DFT results

Zr₆N [P-31m, no. 162], (20-21) surface plane | r2SCAN+rVV10 | γ_surf 2.14 J/m2